First-principles data

r²SCAN gives the (110) surface plane of Sc4RuPd3 in #123 (film thickness 9.1 Å) an average nearest-neighbor distance of 2.714 Å, a slab thickness between the outermost nuclei of 6.971 Å and a minimum nearest-neighbour distance of 2.615 Å. OFR2 gives Mo3ReS6Te2 in #1 an electronic DOS in a window of about ±0.4 eV centered on the Fermi energy of 0.251 states/eV per atom. PET-OMAD-S (machine-learned potential) gives CaLa2Ir in #166 a bulk modulus B_0 of 21 GPa. HSE06 predicts that SrH2O2 in #62 has a calculated largest energy gap near the Fermi level of 5.841 eV and a calculated E_gap (HOMO-LUMO) of 5.841 eV. MACE-MPA-0 (machine-learned potential) gives the neutral In vacancy (site 2 of 2) in Cu4In3AlO8 in #164 (48-atom simulation cell, with respect to the elemental phases) an E_f of 5.02 eV. HSE06 predicts that Sn substituting for Al in Zr3In2Al in #123 (substitution level 1/4) has an electronic DOS in a window of about ±0.4 eV centered on the Fermi energy of 0.489 states/eV per atom. r²SCAN predicts that the (10-10) surface plane of Nb2PdAl3 in #194 (film thickness 13.5 Å) has a WF of 4.06 eV. HSE06 gives the (11-20) surface plane of W2Al in #164 (film thickness 13.3 Å) an electronic DOS in a window of about ±0.2 eV centered on the Fermi energy of 0.470 states/eV per atom.